Calculated properties

r2SCAN on r2SCAN+rVV10 geometries gives a free-standing (011) film of 8 cation layers cut from polar orthorhombic (Pca21) HfO2 (polar axis c, at +3% biaxial strain, with 1 × (OH⁻ added on the positive face and H⁺ added on the negative face) per 39 Å² cell) (remark: not checked against measurements; sensitive to the arrangement of H) a vacuum level at the polarization's positive face minus that at its negative face of 1.81 eV.

PBEsol on HSE06 geometries gives a complex of N replacing O and N replacing O (N_O–N_O) in alpha-quartz O₂Si (charge -1, spin 1/2, about C1 symmetry, nucleus: Si with 3 O at 1.63 Å and 1 N at 1.67 Å, 1.67 Å from the atom with the most spin) (remark: HSE06, which gave the structure, may spread the hole too far) a net spin on the atom (in its Voronoi cell) of 0.017 electrons.

ωB97M-V//ωB97X-D3(BJ) gives the gas-phase dissociative electron attachment e⁻ + ZrMe(OMe) → Zr(OMe) + CH3⁻ (remark: not checked against measurements; a ground state's spin is unsure) a thermochemical threshold energy at 0 K of 2.69 eV.

r2SCAN+rVV10//rev-vdW-DF2 gives Mo₅Al₂₂ intermetallic (Fdd2) a formation energy of -0.28 eV per atom.

RPBE//rev-vdW-DF2 gives the step in which adsorbed NH₂ and adsorbed O react to give adsorbed NH and adsorbed OH on Cu(111) (remark: not checked against measurements) a reaction energy (each species adsorbed separately) of -0.05 eV.

HSE06-D3(BJ)//r2SCAN+rVV10 predicts that the reaction Si2H6(g) → Si2H5* + H* (dissociative adsorption) at the two atoms of one dimer (bare Si and bare Si) on clean Si(001)-2×1, with one Sb atom in the nearest like top site that isn't bonded to the site (2.36 nm² cell) (remark: r2SCAN+rVV10 missed its lab check on barriers) has an activation barrier (from the adsorbed state) of 0.18 eV, a transition-state energy (relative to the separated reactants) of -0.60 eV, a reverse barrier of 2.18 eV and an overall barrier (largest rise from any state to a later one) of 0.18 eV.

PBEsol + Landauer transport predicts that the Σ19 (532)[-111] symmetric tilt grain boundary in L12 Al3Sc (remark: the same calculation in r2SCAN missed its lab check on pure metals' clean boundaries) has a specific resistance of 2.32 fΩ m², a mean electron reflection probability of 56.8 % and a Landauer conductance per area of 0.2448 ×10¹⁵ S/m².

HSE06 on r2SCAN geometries gives an O atom (bonded to 1 In and 2 Ga at 1.84 to 2.09 Å) in amorphous indium gallium zinc oxide with an atomic ratio of In:Ga:Zn = 4:2:3 (defect-free, quenched sample 6) (remark: such values missed their lab check; a learned potential made the glass) a quadrupole coupling C_Q of ¹⁷O of 5.40 MHz.

r2SCAN+rVV10//rev-vdW-DF2 predicts that the reaction Mo((CH3)3CNH)N* → MoN* + (CH3)3CNH* on Mo/N-terminated β-Mo2N(001) (remark: this method puts whole depositions too far uphill) has a reaction energy (each species adsorbed separately) of 0.68 eV.

r²SCAN gives an In atom (bonded to 5 O; 3.55 Å from the defect) at an O vacancy holding one H (charge -1; as H on metal; the missing O was bonded to 2 In, 1 Ga and 1 Zn; nearest metals In at 2.1 Å, Ga at 2.1 Å, Zn at 2.2 Å, In at 2.3 Å and Zn at 3.3 Å) in InGaZnO₄ in the amorphous state (remark: such values missed their lab check, which had only other elements; a learned potential made the glass; it may ionize in a larger cell; metals trap two of the electrons, and in HSE06 such forms are almost never as stable as charge +1; the sign means little, as η is near 1) a quadrupole coupling C_Q of ¹¹⁵In of 213 MHz and a field-gradient asymmetry η of 0.98.

transition-state theory on optB88-vdW//r2SCAN+rVV10 predicts that tetrakis(ethylmethylamido)hafnium adsorbed on a full inhibitor layer of butanal (bound by butanal → C4H7O* + ½ H2; 3.8 per nm²) on clean (0001) facet of Ru (1.57 nm² cell) (remark: not checked against measurements; with estimated vibrations) has a log10 of the rate constant of molecular desorption in s⁻¹ (150 °C) of 9.3, a log10 of the rate constant of molecular desorption in s⁻¹ (250 °C) of 11.5 and a log10 of the rate constant of molecular desorption in s⁻¹ (350 °C) of 12.9.

HSE06 gives Cu on Ti's site in anatase TiO2 (I41/amd) (charge -1, spin 1, about D2d symmetry, nucleus: Cu with 6 O at 1.96 to 1.99 Å, part of the defect and with the most spin) (remark: not checked against measurements) a quadrupole coupling eQVzz/h of ⁶³Cu of 13.5 MHz and a field-gradient asymmetry η of 0.00.

scalar-relativistic PBE0 predicts that a neutral As atom interacting with a neutral Rb atom in vacuum (lowest electronic state found, head-on collision, by centre-of-mass energy) (remark: not checked against measurements) has a distance of closest approach (at 1 eV) of 2.275 Å, a distance of closest approach (at 3 eV) of 2.017 Å, a distance of closest approach (at 10 eV) of 1.697 Å, a distance of closest approach (at 30 eV) of 1.415 Å, a distance of closest approach (at 100 eV) of 1.110 Å and a distance of closest approach (at 300 eV) of 0.844 Å.

rev-vdW-DF2 gives Ti in place of one Si atom 4.6 Å below the Si/Ti-terminated C54-TiSi2(131) surface (axes a < b < c) (remark: this method missed its lab check on pure metals) a substitution energy (Ti taken from solid Ti, Si returned to solid Si) of 0.81 eV.

r²SCAN gives an O atom (bonded to 1 In and 2 Ga; 2.70 Å from the defect) at an O vacancy (charge +2; the missing O was bonded to 1 In and 2 Ga; nearest metals Ga at 2.3 Å, Ga at 2.4 Å, In at 2.4 Å, Ga at 3.1 Å and Ga at 3.1 Å) in amorphous In-Ga-O with In:Ga = 2:1 (remark: not checked against measurements; a learned potential made the glass; the structure isn't a minimum in HSE06; includes a lasting rearrangement of the glass; without the cell's charged background, about 0.2 eV higher per unit of positive charge; with the core hole its sign may differ) an initial-state O 1s binding-energy shift (relative to its element's mean in the defect-free film) of 0.00 eV and an initial-state O 1s binding-energy shift (relative to the same atom without the defect) of 0.24 eV.

r2SCAN ΔSCF gives an In atom (neighbours O at 2.10, 2.10, 2.11, 2.14 and 2.23 Å; nearest metal In at 3.09 Å) in amorphous In-Zn-O with In:Zn = 2:1 (defect-free, quenched sample 2) (remark: not checked against measurements; a learned potential made the glass) a core-level In 3d binding-energy shift (relative to its element's mean in the defect-free film) of -0.11 eV.